Computed values

Within HSE06 hybrid DFT, γ-Er2Si2O7 (remark: 4f levels left out) is found to have a theoretical VBM–CBM gap of 6.72 eV.
Within r2SCAN+rVV10, TlIO3 in No. 62 is found to have a theoretical VBM–CBM gap of 2.92 eV.